Calculated properties

1. Ru2BiScO6 in No. 146, hafnium incorporated on the scandium sublattice, 1 of 4 replaced: r²SCAN lattice parameter along the a axis 5.472 angstrom, c 13.78 angstrom, ⟨dNN⟩ (dopant site, 6-fold coordination) 2.114 angstrom, change in average atomic volume 0.811 %
2. delta′-Ti2N in I41/amd: r²SCAN lattice parameter along the a axis 4.129 angstrom, c 8.850 angstrom [experiment: a = 4.14, c = 8.805 Å (α, tetragonal)]
3. Al2Sc3YN6 in No. 12: r²SCAN lattice parameter along the a axis 13.58 angstrom, lattice parameter b 3.167 angstrom, c 6.309 angstrom
4. InCuAg2Se4 in No. 121: r²SCAN lattice parameter along the a axis 7.219 angstrom, c 7.030 angstrom, crystal density 6.436 g/cm3, average nearest-neighbor distance 2.502 angstrom, shortest interatomic distance d_min 2.412 angstrom